Relaxed structures from a DFT study of W on Si's site near the interface of SiO2 on Si3N4

They can include metastable forms and reference structures, such as a clean host or a free molecule. Learned potentials proposed many of the starting structures, and made any amorphous part.

A periodic cell (H11N81O75Si96W, charge +2), relaxed in HSE06:
264
Lattice="11.3 0 0 0 11.3 0 0.0291 0.0511 25.4063" pbc="T T T"
Si 1.028 8.027 0.017
O 8.476 8.97 0.127
O 6.297 10.163 0.135
N 1.812 6.527 0.349
Si 6.941 8.686 0.296
Si 3.244 9.757 0.309
O 9.001 5.951 0.353
N 10.729 7.888 0.448
O 10.583 10.628 0.358
Si 9.606 2.163 0.608
O 11.151 2.733 0.634
O 4.92 5.861 0.58
N 4.221 8.4 0.819
N 1.708 9.297 0.898
Si 1.137 1.778 0.979
Si 6.105 4.801 1.004
N 3.789 11.166 1.084
Si 3.413 3.788 1.195
N 8.367 3.098 1.265
Si 5.521 10.944 1.281
O 2.529 2.454 1.364
Si 10.009 6.627 1.418
N 6.274 1.078 1.572
N 5.037 3.508 1.563
N 9.241 0.844 1.817
N 6.616 7.96 1.828
N 11.221 5.492 1.952
Si 1.531 6.125 1.995
Si 10.598 11.114 1.954
Si 7.775 1.626 2.067
N 2.697 4.896 2.248
N 0.67 0.842 2.269
N 7.075 5.287 2.356
Si 5.057 8.461 2.41
Si 1.322 9.204 2.604
Si 5.494 2.193 2.651
Si 8.043 3.922 2.757
N 5.229 10.103 2.8
N 9.147 7.09 2.885
N 10.983 9.732 2.866
Si 3.764 11.046 2.885
Si 7.387 6.906 2.952
H 10.28 9.015 3.001
N 1.5 7.536 3.063
N 7.039 2.609 3.348
Si 10.989 4.606 3.435
H 3.533 7.067 3.505
N 2.406 10.188 3.514
N 4.28 1.319 3.569
N 0.895 3.405 3.674
N 9.494 3.85 3.702
N 4.413 7.519 3.688
Si 2.402 4.22 3.813
Si 0.711 1.686 3.855
H 9.733 1.895 4.133
N 10.459 1.266 4.438
Si 9.654 6.699 4.529
N 11.169 5.984 4.6
N 6.818 7.367 4.557
N 2.435 5.659 4.663
Si 1.351 6.9 4.732
N 1.975 1.136 4.899
N 3.44 3.522 4.963
Si 3.537 1.863 5.101
N 8.421 5.543 5.062
Si 1.906 10.711 5.119
H 7.38 2.474 5.195
Si 5.242 7.201 5.165
Si 9.019 4.015 5.44
N 0.334 10.4 5.656
Si 10.281 0.288 5.779
N 9.267 7.754 5.83
N 8.056 2.7 5.927
Si 3.308 4.988 5.935
Si 7.782 6.834 5.905
N 4.867 5.655 5.997
N 1.875 7.673 6.197
N 3.087 10.123 6.23
N 8.923 10.655 6.256
H 10.833 5.008 6.365
H 5.564 10.653 6.392
N 10.157 4.307 6.634
N 5.075 8.263 6.55
N 4.197 1.518 6.655
Si 3.37 8.508 6.805
Si 9.3 9.063 6.888
Si 4.301 11.115 6.96
N 10.737 0.834 7.302
N 2.277 5.153 7.332
Si 5.792 5.251 7.418
N 7.004 6.531 7.372
Si 0.356 10.621 7.374
Si 7.476 2.468 7.534
N 6.071 3.526 7.622
Si 1.839 6.774 7.742
N 7.703 9.135 7.719
Si 7.984 10.874 7.739
N 6.801 0.851 7.896
Si 6.34 8.112 7.851
N 10.766 9.259 7.929
N 1.642 0.193 8.113
Si 4.69 2.531 8.075
N 0.594 3.146 8.229
Si 10.259 3.78 8.228
N 3.179 7.667 8.318
Si 0.546 1.483 8.393
N 8.94 2.691 8.47
Si 1.965 4.049 8.606
N 4.225 10.828 8.679
N 4.906 5.523 8.833
N 3.274 3.071 8.852
N 0.587 6.934 8.922
Si 5.674 0.352 9.228
N 8.89 11.139 9.166
Si 0.242 8.587 9.291
Si 4.315 6.995 9.444
Si 2.597 10.956 9.413
N 5.639 8.12 9.456
Si 9.422 1.438 9.554
N 10.23 4.839 9.572
H 5.277 4.957 9.587
N 5.102 1.843 9.687
N 1.693 9.534 9.84
N 11.101 1.254 9.943
N 1.724 4.825 10.133
H 9.385 4.808 10.122
Si 0.253 5.724 10.191
N 6.487 10.627 10.277
Si 3.57 2.283 10.395
N 2.414 0.983 10.635
Si 8.072 11.166 10.665
Si 5.909 9.112 10.839
N 8.458 1.565 10.945
N 10.911 8.666 10.881
N 3.886 6.469 11.033
H 8.809 7.017 11.024
Si 0.661 0.85 11.349
Si 2.933 5.008 11.335
Si 1.184 9.197 11.446
N 3.668 3.46 11.69
N 11.181 6.241 11.825
Si 9.976 7.52 11.76
O 7.102 8.736 11.908
N 4.522 9.129 11.906
N 0.969 10.668 12.247
N 8.739 10.764 12.221
Si 3.786 7.615 12.32
N 2.058 8.003 12.374
Si 9.096 1.182 12.465
N 10.814 1.587 12.57
O 2.233 5.4 12.761
Si 1.167 6.612 12.918
O 5.578 4.712 13.004
Si 7.486 9.931 12.992
N 6.133 11.047 13.009
Si 4.492 3.503 13.254
N 9.601 8.134 13.317
Si 4.67 10.215 13.288
O 3.333 11.106 13.431
H 10.186 8.934 13.533
O 8.022 1.688 13.6
O 5.367 2.206 13.586
Si 1.782 10.752 13.737
N 4.65 7.045 13.783
Si 6.517 1.149 13.916
Si 5.984 5.938 13.977
O 7.437 6.723 13.963
Si 0.106 1.822 14.133
O 0.964 3.164 14.382
O 0.863 6.906 14.498
Si 8.408 7.93 14.53
O 1.122 0.643 14.554
O 3.506 3.685 14.573
N 7.589 9.442 14.646
O 1.568 9.453 14.641
N 4.876 9.556 14.893
O 10.169 1.713 15.15
Si 4.529 7.936 15.263
O 6.434 0.547 15.439
O 6.138 5.164 15.413
Si 1.553 8.056 15.43
Si 2.178 3.343 15.456
Si 6.31 10.215 15.615
O 3.059 7.667 15.859
O 9.124 7.798 15.975
O 2.376 1.97 16.346
O 5.637 7.431 16.372
O 1.6 4.489 16.499
Si 10.193 1.947 16.732
Si 6.341 6.009 16.772
O 0.817 8.334 16.838
O 10.486 3.478 17.042
O 10.6 5.957 16.953
O 6.165 10.033 17.244
O 8.726 1.598 17.252
Si 0.197 4.679 17.323
Si 9.312 6.863 17.269
O 0.068 1.09 17.429
O 7.855 6.131 17.354
Si 1.674 0.983 17.455
O 1.966 10.664 17.502
O 5.53 5.22 17.901
Si 1.239 9.313 18.057
O 4.685 2.826 18.441
Si 7.965 1.836 18.631
Si 5.852 10.8 18.633
O 7.267 3.297 18.741
O 9.629 7.592 18.707
O 6.842 0.735 18.8
O 2.278 1.597 18.84
Si 5.786 3.946 18.831
O 11.141 9.741 18.763
O 4.401 0.192 18.854
O 0.465 4.719 18.911
O 2.141 8.429 19.121
Si 3.845 1.673 19.2
Si 10.016 8.91 19.564
O 9.038 1.553 19.806
O 8.632 9.688 19.832
O 6.071 9.829 19.93
O 5.58 4.545 20.325
O 3.777 6.561 20.353
Si 2.427 7.486 20.408
Si 0.685 4.899 20.475
O 1.204 6.436 20.679
O 3.934 2.165 20.764
O 1.827 3.809 20.867
Si 7.39 9.856 20.862
O 10.664 8.817 21.084
Si 4.787 5.623 21.204
Si 8.931 0.997 21.308
O 10.646 4.458 21.34
Si 3.121 3.255 21.606
O 7.651 11.318 21.572
O 10.239 0.123 21.711
O 2.701 8.494 21.674
O 7.323 8.677 21.98
O 5.806 6.512 22.06
O 8.952 2.385 22.159
O 3.894 4.593 22.202
Si 10.82 9.999 22.188
Si 10.042 3.519 22.517
O 1.091 10.391 22.526
O 2.663 2.339 22.902
Si 6.896 7.39 22.87
Si 2.178 9.257 22.974
O 11.319 2.606 23.07
O 1.27 5.391 23.179
O 8.154 6.428 23.233
O 10.129 9.465 23.545
Si 1.313 1.928 23.555
O 9.43 4.303 23.784
O 1.323 8.151 23.827
O 3.841 6.936 23.858
O 3.233 9.861 24.055
W 2.521 5.72 24.263
Si 8.374 5.352 24.438
N 6.287 7.818 24.422
H 9.355 1.707 24.672
O 1.421 1.126 24.891
O 3.078 4.171 25
O 6.95 4.75 24.975
Si 4.854 7.297 25.137
Si 9.996 9.327 25.142

A periodic cell (H11N81O75Si96W, charge +1, net moment 1 μB), relaxed in HSE06:
264
Lattice="11.3 0 0 0 11.3 0 0.0291 0.0511 25.4063" pbc="T T T"
O 8.476 8.967 0.127
O 6.3 10.172 0.135
O 9.059 5.908 0.321
N 1.793 6.498 0.348
Si 6.937 8.689 0.294
Si 3.24 9.749 0.298
O 10.584 10.64 0.316
N 10.738 7.89 0.443
Si 9.615 2.25 0.66
O 5.047 5.941 0.762
N 4.22 8.402 0.831
O 11.079 2.938 0.861
N 1.699 9.287 0.865
Si 1.122 1.985 0.979
Si 6.175 4.806 1.056
N 3.785 11.17 1.067
Si 3.505 3.879 1.212
N 8.311 3.114 1.287
Si 5.516 10.949 1.277
O 2.551 2.59 1.387
Si 10.025 6.622 1.408
N 6.277 1.074 1.599
N 5.099 3.536 1.654
N 9.267 0.88 1.812
N 6.64 7.999 1.854
Si 10.642 11.162 1.892
N 11.237 5.518 1.984
Si 1.552 6.141 1.992
Si 7.782 1.619 2.078
N 0.704 0.911 2.21
N 2.751 4.96 2.282
N 7.14 5.302 2.405
Si 5.058 8.468 2.409
Si 1.319 9.213 2.576
Si 5.518 2.197 2.688
Si 8.058 3.914 2.801
N 10.998 9.787 2.836
N 5.215 10.113 2.8
N 9.17 7.11 2.887
Si 3.754 11.06 2.867
Si 7.411 6.935 2.96
H 10.28 9.082 2.955
N 1.501 7.559 3.069
N 7.071 2.581 3.397
Si 11.01 4.618 3.443
H 3.606 6.981 3.494
N 2.396 10.206 3.496
N 4.283 1.322 3.58
N 0.924 3.428 3.686
N 9.52 3.85 3.725
N 4.422 7.532 3.703
Si 0.733 1.704 3.822
Si 2.428 4.245 3.813
H 9.755 1.887 4.098
N 10.488 1.283 4.432
Si 9.674 6.713 4.528
N 11.185 5.995 4.622
N 6.84 7.38 4.578
N 2.447 5.676 4.686
Si 1.363 6.92 4.725
N 1.978 1.147 4.895
N 3.455 3.536 4.976
Si 3.538 1.874 5.097
N 8.45 5.552 5.087
Si 1.909 10.722 5.099
H 7.422 2.471 5.199
Si 5.26 7.215 5.169
Si 9.048 4.021 5.452
N 0.341 10.41 5.659
Si 10.297 0.307 5.77
N 9.284 7.77 5.836
N 8.08 2.71 5.947
Si 3.32 4.999 5.943
Si 7.803 6.842 5.917
N 4.879 5.671 6.009
N 1.878 7.689 6.203
N 3.088 10.137 6.225
N 8.935 10.675 6.259
H 10.861 5.009 6.374
H 5.566 10.669 6.404
N 10.183 4.31 6.65
N 5.082 8.278 6.557
N 4.194 1.532 6.663
Si 3.373 8.521 6.799
Si 9.309 9.08 6.885
Si 4.296 11.128 6.959
N 10.745 0.847 7.304
N 2.287 5.165 7.346
Si 5.804 5.266 7.424
N 7.016 6.546 7.385
Si 0.364 10.634 7.37
Si 7.484 2.483 7.542
N 6.078 3.539 7.633
Si 1.845 6.787 7.739
N 7.71 9.153 7.722
Si 7.993 10.89 7.736
N 6.807 0.864 7.902
Si 6.345 8.129 7.851
N 10.772 9.277 7.936
N 1.643 0.202 8.127
Si 4.693 2.543 8.076
Si 10.268 3.788 8.24
N 0.601 3.152 8.256
N 3.182 7.683 8.32
Si 0.545 1.489 8.403
N 8.943 2.707 8.493
Si 1.973 4.06 8.614
N 4.225 10.84 8.682
N 4.916 5.536 8.839
N 3.281 3.084 8.864
N 0.595 6.947 8.928
Si 5.675 0.363 9.225
N 8.889 11.155 9.174
Si 0.249 8.6 9.292
Si 4.316 7.009 9.439
Si 2.602 10.965 9.422
N 5.636 8.137 9.457
Si 9.419 1.451 9.573
N 10.236 4.852 9.581
H 5.286 4.975 9.596
N 5.105 1.852 9.692
N 1.699 9.544 9.854
N 11.099 1.262 9.958
N 1.728 4.834 10.143
H 9.39 4.827 10.129
Si 0.261 5.736 10.193
N 6.479 10.639 10.284
Si 3.575 2.292 10.402
N 2.417 0.991 10.65
Si 8.064 11.17 10.667
Si 5.886 9.129 10.839
N 10.914 8.674 10.883
N 8.451 1.567 10.965
N 3.882 6.485 11.03
H 8.81 7.027 11.021
Si 2.941 5.016 11.339
Si 0.659 0.855 11.362
Si 1.183 9.206 11.454
N 3.677 3.469 11.699
N 11.181 6.247 11.827
Si 9.979 7.527 11.758
O 7.068 8.733 11.913
N 4.49 9.156 11.905
N 8.718 10.752 12.223
Si 3.777 7.627 12.316
N 0.96 10.673 12.261
N 2.05 8.01 12.388
Si 9.09 1.166 12.479
N 10.795 1.588 12.587
O 2.243 5.41 12.766
Si 1.165 6.611 12.921
O 5.599 4.724 12.969
Si 7.455 9.927 12.993
N 6.104 11.048 13.021
Si 4.521 3.515 13.253
N 9.599 8.143 13.311
Si 4.627 10.23 13.301
H 10.175 8.95 13.524
O 3.281 11.113 13.496
O 5.403 2.22 13.576
O 8.043 1.64 13.65
N 4.649 7.046 13.767
Si 1.72 10.747 13.779
Si 6.517 1.137 13.937
O 7.441 6.724 13.943
Si 5.988 5.944 13.955
Si 0.113 1.875 14.133
O 1.146 3.103 14.231
O 0.848 6.885 14.499
Si 8.406 7.928 14.522
O 0.959 0.578 14.606
O 3.584 3.701 14.609
N 7.573 9.433 14.643
O 1.522 9.432 14.664
N 4.854 9.543 14.888
O 10.238 2.106 15.198
Si 4.514 7.921 15.253
Si 2.232 3.292 15.429
O 6.132 5.154 15.38
Si 1.531 8.028 15.442
O 6.407 0.529 15.452
Si 6.288 10.193 15.612
O 3.044 7.644 15.843
O 9.125 7.772 15.96
O 2.39 1.887 16.28
O 5.616 7.405 16.358
O 1.559 4.395 16.466
Si 10.232 1.987 16.799
O 10.512 5.801 16.826
Si 6.319 5.98 16.752
O 0.803 8.255 16.861
O 8.726 1.619 17.184
Si 9.304 6.792 17.224
O 6.133 9.979 17.226
O 0.06 0.95 17.296
O 7.833 6.1 17.321
Si 1.667 0.9 17.398
Si 0.225 4.676 17.381
O 10.615 3.367 17.506
O 1.957 10.578 17.516
O 5.519 5.179 17.874
Si 1.199 9.245 18.087
O 4.67 2.805 18.382
Si 7.959 1.792 18.579
Si 5.817 10.774 18.603
O 6.827 0.696 18.708
O 7.256 3.25 18.723
O 9.66 7.496 18.659
O 4.373 0.181 18.794
O 2.248 1.573 18.763
Si 5.777 3.908 18.815
O 11.088 9.686 18.754
O 0.585 5.099 18.894
Si 3.814 1.661 19.144
O 2.06 8.352 19.175
Si 9.961 8.831 19.539
O 9.049 1.436 19.715
O 8.546 9.566 19.76
O 6.009 9.807 19.9
O 5.586 4.52 20.303
O 3.802 6.537 20.269
Si 0.685 4.95 20.485
Si 2.462 7.447 20.463
O 3.911 2.165 20.689
O 1.783 3.793 20.754
Si 7.338 9.805 20.822
O 1.284 6.407 20.964
O 10.567 8.728 21.062
Si 8.9 0.948 21.246
Si 4.772 5.596 21.175
O 10.607 4.504 21.272
Si 3.064 3.228 21.543
O 7.604 11.28 21.487
O 2.84 8.454 21.69
O 10.165 11.328 21.669
O 8.814 2.392 21.997
O 7.258 8.657 21.964
O 3.812 4.602 22.115
O 5.778 6.481 22.054
Si 10.781 9.923 22.158
Si 9.96 3.477 22.396
O 1.059 10.207 22.439
O 2.579 2.371 22.807
O 11.153 2.459 22.809
Si 6.85 7.376 22.879
Si 2.182 9.175 22.955
O 8.133 6.444 23.232
O 10.119 9.4 23.534
Si 1.218 2.643 23.596
O 9.358 4.275 23.677
O 1.196 4.312 23.828
O 1.367 7.989 23.784
O 3.867 6.784 23.955
O 3.201 9.809 24.051
W 2.447 5.621 24.239
Si 8.375 5.341 24.409
N 6.264 7.816 24.435
H 9.478 1.808 24.703
O 1.308 1.618 24.831
O 3.484 4.331 25.028
O 6.959 4.767 24.992
Si 9.998 9.321 25.135
Si 4.85 7.253 25.183
Si 1.073 8.036 25.401

A periodic cell (H11N81O75Si96W, net moment 2 μB), relaxed in HSE06:
264
Lattice="11.3 0 0 0 11.3 0 0.0291 0.0511 25.4063" pbc="T T T"
Si 1.037 8.014 0.007
O 8.464 8.987 0.116
O 6.298 10.181 0.132
O 9.059 5.913 0.331
Si 6.926 8.69 0.284
Si 3.238 9.766 0.299
O 10.573 10.652 0.328
N 1.797 6.565 0.371
N 10.726 7.918 0.455
Si 9.63 2.24 0.67
O 5.021 5.955 0.736
N 4.231 8.422 0.812
O 11.094 2.914 0.871
N 1.694 9.325 0.877
Si 1.148 1.97 1.001
Si 6.134 4.821 1.043
N 3.788 11.182 1.078
Si 3.469 3.869 1.153
N 8.324 3.111 1.283
Si 5.516 10.953 1.278
Si 10.031 6.632 1.405
O 2.546 2.573 1.509
N 6.275 1.08 1.601
N 5.075 3.546 1.647
N 9.262 0.879 1.839
N 6.642 8.008 1.851
Si 10.636 11.161 1.905
N 11.238 5.532 1.988
Si 1.561 6.155 1.977
Si 7.778 1.627 2.078
N 0.694 0.905 2.236
N 2.75 4.966 2.267
N 7.122 5.309 2.394
Si 5.052 8.47 2.385
Si 1.319 9.225 2.58
Si 5.506 2.215 2.673
Si 8.049 3.924 2.779
N 5.217 10.111 2.803
Si 7.405 6.938 2.946
N 9.164 7.109 2.89
N 10.994 9.791 2.856
Si 3.761 11.064 2.87
H 10.285 9.074 2.95
N 1.496 7.572 3.076
N 7.062 2.598 3.389
Si 11.009 4.628 3.436
H 3.621 6.957 3.47
N 2.4 10.214 3.507
N 4.295 1.319 3.592
N 0.916 3.441 3.705
N 9.511 3.866 3.715
N 4.418 7.532 3.688
Si 0.729 1.718 3.826
Si 2.431 4.25 3.784
H 9.741 1.872 4.082
N 10.486 1.308 4.456
Si 9.669 6.715 4.525
N 11.18 6.003 4.63
N 6.837 7.379 4.575
N 2.441 5.678 4.678
Si 1.361 6.925 4.712
N 1.974 1.159 4.907
N 3.456 3.541 4.963
Si 3.539 1.881 5.088
N 8.45 5.554 5.102
Si 1.907 10.735 5.097
H 7.411 2.482 5.188
Si 5.254 7.219 5.152
Si 9.046 4.018 5.435
N 0.339 10.421 5.666
Si 10.296 0.317 5.774
N 9.276 7.776 5.837
N 8.069 2.714 5.941
Si 3.314 4.998 5.926
Si 7.797 6.846 5.913
N 4.872 5.678 6.007
N 1.878 7.691 6.201
N 3.079 10.144 6.235
H 10.877 4.978 6.344
N 8.933 10.683 6.263
H 5.56 10.675 6.411
N 5.076 8.282 6.55
N 10.193 4.288 6.631
N 4.19 1.54 6.667
Si 3.368 8.525 6.791
Si 9.304 9.084 6.88
Si 4.288 11.137 6.959
N 10.738 0.849 7.317
N 2.288 5.165 7.342
Si 5.797 5.274 7.416
N 7.01 6.553 7.386
Si 0.362 10.638 7.373
Si 7.479 2.49 7.533
N 6.074 3.546 7.635
Si 1.846 6.789 7.728
N 7.704 9.161 7.724
Si 7.99 10.895 7.735
Si 6.338 8.135 7.841
N 6.806 0.87 7.905
N 10.768 9.282 7.939
N 1.639 0.206 8.134
Si 4.69 2.548 8.073
Si 10.267 3.79 8.226
N 0.601 3.155 8.261
N 3.179 7.687 8.318
Si 0.544 1.493 8.406
N 8.938 2.713 8.49
Si 1.973 4.064 8.609
N 4.223 10.847 8.687
N 4.912 5.54 8.837
N 3.279 3.088 8.868
N 0.598 6.95 8.925
Si 5.673 0.37 9.224
N 8.885 11.16 9.176
Si 0.249 8.601 9.287
Si 4.312 7.013 9.432
Si 2.602 10.968 9.422
N 5.632 8.143 9.454
Si 9.418 1.456 9.567
N 10.236 4.857 9.568
H 5.288 4.98 9.592
N 5.104 1.859 9.695
N 1.699 9.546 9.854
N 11.097 1.267 9.963
N 1.726 4.836 10.142
H 9.384 4.841 10.107
Si 0.261 5.739 10.184
N 6.475 10.647 10.287
Si 3.573 2.294 10.401
N 2.416 0.992 10.656
Si 8.061 11.178 10.666
Si 5.884 9.133 10.833
N 10.914 8.675 10.88
N 8.452 1.574 10.964
N 3.882 6.486 11.027
H 8.81 7.029 11.019
Si 2.939 5.018 11.336
Si 0.658 0.857 11.363
Si 1.182 9.207 11.451
N 3.671 3.469 11.703
N 11.18 6.247 11.823
Si 9.98 7.528 11.754
O 7.068 8.738 11.909
N 4.491 9.156 11.905
N 8.716 10.758 12.223
Si 3.777 7.627 12.312
N 0.957 10.672 12.261
N 2.05 8.011 12.385
Si 9.089 1.171 12.478
N 10.795 1.59 12.591
O 2.242 5.412 12.764
Si 1.164 6.612 12.917
O 5.592 4.721 12.969
Si 7.455 9.929 12.991
N 6.103 11.049 13.021
Si 4.511 3.515 13.258
N 9.6 8.144 13.308
Si 4.629 10.228 13.301
H 10.177 8.95 13.521
O 3.281 11.109 13.495
O 8.037 1.647 13.646
O 5.396 2.22 13.582
N 4.651 7.046 13.762
Si 1.721 10.743 13.777
Si 6.514 1.138 13.937
Si 5.99 5.945 13.948
O 7.442 6.725 13.928
Si 0.11 1.87 14.139
O 1.133 3.106 14.251
O 0.846 6.885 14.496
Si 8.408 7.925 14.519
O 0.966 0.577 14.603
O 3.574 3.699 14.614
N 7.575 9.431 14.642
O 1.521 9.428 14.662
N 4.857 9.541 14.887
O 10.228 2.074 15.199
Si 4.517 7.919 15.249
Si 2.226 3.288 15.447
O 6.146 5.154 15.37
Si 1.531 8.026 15.443
O 6.409 0.527 15.451
Si 6.291 10.191 15.617
O 3.046 7.64 15.835
O 9.125 7.758 15.955
O 2.389 1.878 16.285
O 5.621 7.4 16.349
O 1.557 4.388 16.488
Si 6.321 5.974 16.749
Si 10.229 1.967 16.802
O 10.516 5.797 16.837
O 0.807 8.249 16.861
O 8.727 1.591 17.188
Si 9.306 6.787 17.231
O 6.14 9.975 17.228
O 0.066 0.941 17.3
O 7.831 6.098 17.321
Si 1.673 0.888 17.41
Si 0.219 4.665 17.406
O 10.601 3.358 17.489
O 1.961 10.566 17.516
O 5.505 5.167 17.849
Si 1.21 9.23 18.099
O 4.667 2.795 18.368
Si 7.956 1.791 18.581
Si 5.822 10.767 18.611
O 6.825 0.694 18.708
O 7.251 3.249 18.686
O 9.659 7.497 18.659
O 4.375 0.17 18.786
O 2.255 1.56 18.769
Si 5.77 3.903 18.803
O 11.098 9.673 18.759
O 0.557 5.066 18.922
Si 3.824 1.653 19.152
O 2.075 8.332 19.17
Si 9.968 8.826 19.553
O 9.039 1.454 19.722
O 8.552 9.563 19.756
O 6.021 9.801 19.904
O 5.604 4.526 20.28
O 3.815 6.535 20.293
Si 0.709 4.921 20.519
Si 2.471 7.439 20.481
O 3.945 2.151 20.686
O 1.833 3.782 20.728
Si 7.351 9.799 20.832
O 1.288 6.398 20.954
O 10.571 8.719 21.07
Si 4.788 5.579 21.189
Si 8.91 0.952 21.255
O 10.649 4.453 21.316
O 7.612 11.279 21.486
Si 3.084 3.199 21.562
O 10.172 11.315 21.63
O 2.825 8.476 21.682
O 8.844 2.38 22.024
O 5.822 6.459 22.036
O 7.278 8.645 21.963
O 3.853 4.564 22.105
Si 10.793 9.928 22.159
O 1.066 10.225 22.422
Si 10.017 3.434 22.462
O 2.576 2.299 22.775
O 11.168 2.376 22.879
Si 6.867 7.361 22.887
Si 2.184 9.194 22.964
O 8.152 6.43 23.24
O 10.115 9.431 23.536
Si 1.263 2.637 23.638
O 9.366 4.248 23.712
O 1.176 4.256 23.799
O 1.34 8.046 23.795
O 3.875 6.875 23.887
O 3.195 9.852 24.052
W 2.394 5.693 24.216
Si 8.383 5.327 24.422
N 6.275 7.812 24.431
H 9.481 1.776 24.723
O 1.378 1.589 24.871
O 3.389 4.225 24.999
O 6.959 4.767 25
Si 4.818 7.255 25.132
Si 9.988 9.337 25.137
